Calculated properties

HfTiPd4O12 (space group C2/m)
functional: GGA-PBEsol
ΔH_mix relative to TiPd2O6 (P-31m) and HfPd2O6 (P-31m): 7.967 meV per atom